Calculated properties

MgCd₃Zn₂S₆ (#156)
functional: HSE06
atomic volume: 23.2 A^3/atom